The etch step Cl2(g) → Cl (on 1 Mg) + Cl (on 1 O) (Cl2 breaking its Cl-Cl bond) on (100) face of MgO with no preadsorbed species (simulation box with 1.41 nm² in-plane area) was studied in r²SCAN+rVV10, where its Cl-Cl distance at the transition state (a bond that the reaction breaks) equals 2.86 Å.
Within r²SCAN+rVV10, the etch step Cl2(g) → Cl (on 1 Hf and 1 O) + Cl (on 1 Hf) (Cl2 breaking its Cl-Cl bond) on bare monoclinic HfO2(-111) (1.31 nm² cell) (remark: the saddle covers only a later part of the step) is found to have a Cl-Cl distance at the transition state (a bond that the reaction breaks) of 2.74 Å and a lower bound on the transition state's imaginary frequency of 85 cm-1.